First-principles data

Crystal, System, Functional, Remark, Result
"amorphous MoO3 with 4.1 OH per nm² (a model of molybdenum's native oxide), carrying the product of Ru(PhEt)(Et-chd) → Ru(PhEt)* + Et-chd", "H2 adsorbed, 1.46 nm² supercell, gas pressure 10 Pa", transition-state theory on HSE06-D3(BJ)//r2SCAN+rVV10, not checked against measurements; a structure isn't fully relaxed; includes a rearrangement of the surface; its electronic state is in doubt; one patch of a glass that a learned potential made; the precursor's own reaction is doubtful, "log10(equilibrium coverage) of the molecularly adsorbed species at 250 °C, as a fraction of sites and with reactions neglected -4.5"
bare W(110), "reaction [C4H7O]* + Mo(cht)(CO)3 → [C4H7O]Mo(cht)(CO)2* + CO (Mo(cht)(CO)3 = tricarbonyl(cycloheptatriene)molybdenum) at a full inhibitor layer of butanal (bound by butanal → C4H7O* + ½ H2; 4.0 per nm²), less one molecule per cell,, 1.48 nm² cell", rev-vdW-DF2//r2SCAN+rVV10, not checked against measurements; a spectator ligand has slipped on or left its metal, ΔE_rxn (separated reactants → adsorbed products) -0.97 eV
OH-terminated amorphous HfO2 (6.7 OH nm⁻²), "reaction [C4H9S]* + GaMe3 → Me* + [C4H9S]GaMe2 (GaMe3 = trimethylgallium) at a full inhibitor layer of butanethiol (bound by BuSH + OH* → C4H9S* + H2O; 3.3 per nm²), 1.19 nm² supercell, gas pressure 10 Pa", transition-state theory on r2SCAN+rVV10, "not checked against measurements; from a constrained structure, not a true saddle; one patch of a glass that a learned potential made; the products lie above the transition state; with estimated vibrations", "log10 of the net turnover frequency in s⁻¹ at 150 °C, neglecting competing reactions -5.7; log10 of the net turnover frequency in s⁻¹ at 250 °C, neglecting competing reactions -5.2; log10 of the net turnover frequency in s⁻¹ at 350 °C, neglecting competing reactions -4.8"
bare Cu(111) surface, "HfCl4 adsorbed on a full inhibitor layer of CF3C2H4SH (bound by CF3C2H4SH → C3H4SF3* + ½ H2; 6.1 per nm²), less one molecule per cell,, 1.48 nm² supercell, gas pressure 10 Pa", transition-state theory on rev-vdW-DF2//r2SCAN+rVV10, not checked against measurements; the reference layer relaxed to a lower form; with estimated vibrations, "log10(equilibrium coverage) of the molecularly adsorbed species at 250 °C, as a fraction of sites and with reactions neglected -10.1"
bare Mo(110), "reaction Ta(NtBu)(NMe2)3 → Ta(NtBu)(NMe2)2* + NMe2* (Ta(NtBu)(NMe2)3 = (tert-butylimido)tris(dimethylamido)tantalum) at a full inhibitor layer of (dimethylamino)trimethylsilane (bound by SiMe3(NMe2) → SiC5H14N* + ½ H2; 2.0 per nm²), 1.54 nm² cell, gas at 10 Pa", transition-state theory on r2SCAN+rVV10, "not checked against measurements; from a constrained structure, not a true saddle; the inhibitors move aside, over an unknown barrier; with estimated vibrations", "log10 A (s⁻¹), reaction from the adsorbed state, 250 °C 9.7; common logarithm of the forward reaction rate coefficient (per second, from the adsorbed state) at 250 °C -7.8"
"TiN (100), bare", "reaction Mo(CO)6 → Mo(CO)5* + CO* at a full inhibitor layer of trimethoxy(phenyl)silane (bound by SiPh(OMe)3 → SiC8H11O2* + CH3O*; 1.1 per nm²), 1.78 nm² supercell, gas pressure 10 Pa", transition-state theory on r2SCAN+rVV10, "not checked against measurements; from a constrained structure, not a true saddle; the product can fall back, so it assumes a further step that takes 1 s; with estimated vibrations", "log10 of the net turnover frequency in s⁻¹ at 250 °C, neglecting competing reactions 3.7; log10 of the net turnover frequency in s⁻¹ at 350 °C, neglecting competing reactions 0.8"
"wz-CoO(0001) with 5.7 bridging OH nm⁻², as a model of the native oxide on cobalt", "HfCl4 adsorbed on a full inhibitor layer of 3-hexyne (bound by hexyne + H* → C6H11*; 2.8 per nm²), less one molecule per cell,, 1.40 nm² surface unit cell", transition-state theory on HSE06-D3(BJ)//r2SCAN+rVV10, not checked against measurements; with estimated vibrations, Arrhenius parameter Ea of molecular desorption at 250 °C 3.31 eV; log10 of the rate constant for non-dissociative desorption in s⁻¹ at 150 °C -21.5; log10 of the rate constant for non-dissociative desorption in s⁻¹ at 250 °C -14.0; log10 of the rate constant for non-dissociative desorption in s⁻¹ at 350 °C -8.9
"bare Cu(111) versus 4H-SiC(0001), with one OH on each top Si atom", "initial uptake of tetrakis(tert-butoxo)hafnium with no inhibitor, precursor supplied at 10 Pa", transition-state theory on rev-vdW-DF2//r2SCAN+rVV10 (no better than guessing on published processes), "this method missed its lab check on sticking probabilities; first steps on ideal surfaces, not a film's selectivity; the limits are for a further step that takes 1 s or no time; this approach missed its lab check on selectivity", "lower limit of the base-10 logarithm of the rate of uptake on Cu(111) relative to that on hydroxylated SiC at 250 °C 3.1; lower limit of the base-10 logarithm of the rate of uptake on Cu(111) relative to that on hydroxylated SiC at 350 °C 1.2; upper limit of lg of the ratio of uptake rates, Cu(111) over hydroxylated SiC, at 250 °C 6.0; upper limit of lg of the ratio of uptake rates, Cu(111) over hydroxylated SiC, at 350 °C 5.5"
bare Ru(0001), "tris(acetylacetonato)rhodium adsorbed on a full inhibitor layer of aniline (bound by aniline → C6H6N* + ½ H2; 1.9 per nm²), 1.57 nm² cell", transition-state theory on r2SCAN+rVV10, not checked against measurements; with estimated vibrations, Arrhenius parameter Ea of molecular desorption at 250 °C 0.91 eV; log10(A_des / s⁻¹) for molecular desorption at 250 °C 18.8; log10 of the rate constant for non-dissociative desorption in s⁻¹ at 150 °C 7.9; log10 of the rate constant for non-dissociative desorption in s⁻¹ at 250 °C 10.0; log10 of the rate constant for non-dissociative desorption in s⁻¹ at 350 °C 11.4
a-SiO2 (4.1 OH/nm²) bearing O-Co(CO)2* formed by O-H* + CpCo(CO)2 → O-Co(CO)2* + CpH, "reaction Co(CO)2* + H2 → Co(CO)(H2)* + CO, 1.45 nm² surface unit cell", r2SCAN+rVV10, one patch of a glass that a learned potential made; the precursor's own reaction is doubtful; the slab has a lower form, newly formed Co-H bond length in the product 1.49 Å
"amorphous Si3N4 film surface with NH2 and NH site densities of 4.3 and 4.3 nm⁻², respectively", "reaction [C8H17O3P]H* + MoO2Cl2 → [C8H17O3P]MoO2Cl* + HCl at a full inhibitor layer of octylphosphonic acid (bound by OctPO3H2 + NH2* → PC8H18O3* + NH3; 4.3 per nm²), less one molecule per cell,, 1.16 nm² surface unit cell", rev-vdW-DF2//r2SCAN+rVV10, not checked against measurements; an unconfirmed saddle; its edge-sharing tetrahedra may be unusually reactive; one patch of a glass that a learned potential made; the reference layer relaxed to a lower form; the slab has a lower form, "energy of the transition state with respect to the separated reactants 0.20 eV; ETS − EIS, with the adsorbed state as initial state (IS) 0.64 eV"
amorphous InGaZnO4 with 6.9 OH per nm², "reaction Ru(PhEt)(Et-chd) → Ru(PhEt)* + Et-chd (Ru(PhEt)(Et-chd) = (1-ethyl-1,4-cyclohexadiene)(ethylbenzene)ruthenium), 1.16 nm² cell", rev-vdW-DF2//r2SCAN+rVV10, r2SCAN+rVV10 missed its lab check on barriers; a lower path may exist; one patch of a glass that a learned potential made; the saddle may be that of another motion; the slab has a lower form, energy of the transition state with respect to the separated reactants 0.54 eV
"amorphous WO3 with 4.1 OH per nm² (a model of tungsten's native oxide), carrying the product of O-H* + Ru(EtCp)(NC4H4) → O-Ru(EtCp)* + pyrrole", "reaction Ru(EtCp)* + H2 → RuH* + EtCpH, 1.46 nm² cell", rev-vdW-DF2//r2SCAN+rVV10, not checked against measurements; a structure isn't fully relaxed; one patch of a glass that a learned potential made; the reference surface relaxed to a lower form, reaction energy from the separated reactants to the separated products 3.68 eV; product desorption energy 3.39 eV
uncovered cubic TaN(100) in a distorted form, "H2 adsorbed on a full inhibitor layer of pyridine (bound by pyridine → C5H4N* + ½ H2; 5.2 per nm²), 1.54 nm² surface unit cell", r2SCAN+rVV10, its electronic state is in doubt; the ideal slab's distortion is peculiar to this cell, "adsorption-induced change in cell dipole moment, positive with the positive end outward 0.00 e Å; adsorbate-induced work function shift 0.00 eV; vibrational zero-point term in the adsorption energy 0.04 eV"
bare Pt(111) surface, "reaction C6H15O3Si* → C6H14O3Si + H* at a full inhibitor layer of trimethoxy(propyl)silane (bound by Si(nPr)(OMe)3 → SiC6H15O3* + ½ H2; 1.8 per nm²), 1.67 nm² surface unit cell", transition-state theory on optB88-vdW//r2SCAN+rVV10, r2SCAN+rVV10 missed its lab check on layers' densities and losses; the loss may only thin the layer, "log10 of the net turnover frequency in s⁻¹ at 150 °C, neglecting competing reactions -0.7; log10 of the net turnover frequency in s⁻¹ at 250 °C, neglecting competing reactions 3.5; log10 of the net turnover frequency in s⁻¹ at 350 °C, neglecting competing reactions 6.3; log10 of the net turnover frequency in s⁻¹ at 450 °C, neglecting competing reactions 8.3"
"amorphous TiO2 with 4.1 OH per nm², carrying the product of O-H* + Mo(cht)(CO)3 → O-Mo(CO)3(cht·H)*", "reaction Mo(CO)3(cht·H)* + H2 → MoH(CO)3(cht·H)* + H* (with that H on an atom that held the fragment), 1.46 nm² cell, gas at 10 Pa", transition-state theory on r2SCAN+rVV10, "not checked against measurements; a higher saddle may lie on the way; one patch of a glass that a learned potential made; the product can fall back, so it assumes a further step that takes 1 s; with estimated vibrations", "log10 of the net turnover frequency in s⁻¹ at 150 °C, neglecting competing reactions -6.3; log10 of the net turnover frequency in s⁻¹ at 250 °C, neglecting competing reactions -6.2; log10 of the net turnover frequency in s⁻¹ at 350 °C, neglecting competing reactions -6.2; log10 of the net turnover frequency in s⁻¹ at 450 °C, neglecting competing reactions -6.2"
hydroxyl-covered hexagonal La2O3(0001) (OH coverage 10.0 nm⁻²), "reaction O-H* + Ru(EtCp)2 → O-Ru(EtCp)* + EtCpH (Ru(EtCp)2 = bis(ethylcyclopentadienyl)ruthenium), 1.20 nm² supercell, gas pressure 10 Pa", transition-state theory on ωB97M-V//r2SCAN+rVV10, "r2SCAN+rVV10 missed its lab check on sticking probabilities; the slab has a lower form; the surface has many forms, and lower ones may exist", "activation energy for reaction out of the adsorbed state from the Arrhenius equation at 250 °C 2.71 eV; common logarithm of the forward reaction rate coefficient (per second, from the adsorbed state) at 250 °C -13.9; base-10 logarithm of the reverse rate coefficient in s⁻¹ at 250 °C 9.3; base-10 logarithm of the reactive sticking coefficient, 250 °C -22.7"
OH-terminated amorphous Al2O3 (7.2 OH nm⁻²), "reaction MoCl5 → MoCl4* + Cl* at a full inhibitor layer of octylphosphonic acid (bound by OctPO3H2 → OctPO3H2*; 4.5 per nm²), less one molecule per cell,, 1.11 nm² surface unit cell", r2SCAN+rVV10, not checked against measurements; an unconfirmed saddle; one patch of a glass that a learned potential made; the reference layer relaxed to a lower form; the slab has a lower form, "energy of the transition state with respect to the separated reactants 0.69 eV; ETS − EIS, with the adsorbed state as initial state (IS) 1.75 eV; ΔETS = ETS(with inhibitor) − ETS(without inhibitor), best site on each surface 2.45 eV"
"Si(100)-(2×1), with one H on each dimer atom, carrying the product of Si-H* + Ru(C6H6)(chd) → Si-Ru(C6H6)(chd·H)*", "reaction Ru(C6H6)(chd·H)* + H2 → Ru(chd·H)(H2)* + C6H6 (with the co-reactant's H-H bond parted), 1.18 nm² surface unit cell", r2SCAN+rVV10, not checked against measurements, reaction energy from the separated reactants to the separated products -0.30 eV